Simulation summary

1. NbMoS$_3$Se in P3m1, at 1.5 gigapascals: optB88-vdW density of states within about 0.4 eV of the Fermi level 0.367 states/eV per atom
2. Fe$_{13}$Co$_3$ in P4/mmm: AM05 density of states within about 0.4 eV of the Fermi level 0.793 states/eV per atom, spin polarisation near the Fermi level 9.20 %, largest spin moment on one atom 2.431 μB
3. K$_2$Sr$_8$Si$_3$S$_5$ in Fmm2: TPSS (remark: doubtful) density of states within about 0.4 eV of the Fermi level 0.467 states/eV per atom
4. NiCu in Fdd2: DFT (LDA) (remark: doubtful) density of states within about 0.4 eV of the Fermi level 1.010 states/eV per atom, spin polarisation near the Fermi level -10.55 %
5. GaB5N4As2 in Amm2: DFT (LDA) density of states within about 0.4 eV of the Fermi level 0.071 states/eV per atom
6. Ga$_2$B$_4$N$_5$As in P3m1, at 1.5 gigapascals: SCAN density of states within about 0.4 eV of the Fermi level 0.179 states/eV per atom
7. HfMoSi in Pnma: DFT (LDA) density of states within about 0.4 eV of the Fermi level 0.438 states/eV per atom
8. simple cubic Si: DFT-r2SCAN density of states within about 0.4 eV of the Fermi level 0.415 states/eV per atom
9. HgSn$_2$ZnS$_4$ in P4/nmm: vdW-DF-cx (remark: doubtful) density of states within about 0.4 eV of the Fermi level 0.240 states/eV per atom
10. Ta$_2$WPtSe$_8$ in P3m1: PBE+D3(BJ) density of states within about 0.4 eV of the Fermi level 0.516 states/eV per atom
11. Fe$_2$CO in R$\bar{3}$m, without spin polarization: DFT-r2SCAN density of states within about 0.4 eV of the Fermi level 1.151 states/eV per atom
12. NbTi$_3$O$_8$ in P2/m, biaxially strained by +2% in the (010) plane, cell otherwise fixed: DFT-r2SCAN (remark: doubtful) density of states within about 0.4 eV of the Fermi level 0.323 states/eV per atom
13. TiNbN$_2$ in Imma, at the lattice parameters of ZrNbN$_2$: SCAN density of states within about 0.4 eV of the Fermi level 0.518 states/eV per atom
14. Ga2NAs in Cm, -0.5% biaxial strain in the (001) plane: DFT-PBEsol density of states within about 0.4 eV of the Fermi level 0.091 states/eV per atom, energy relative to the unstrained cell 0.450 meV/atom, mean in-plane stress, positive in tension -0.858 GPa
15. PtAg$_6$CuAl$_8$ in Pmmm, at the lattice parameters of PtNi$_6$CuAl$_8$: DFT-PBE density of states within about 0.4 eV of the Fermi level 0.169 states/eV per atom
16. CdCoO$_2$ in Pmmm: LDA (VWN) (remark: doubtful: the run may have ended in a false, metastable or unconverged electronic or spin state) density of states within about 0.4 eV of the Fermi level 0.933 states/eV per atom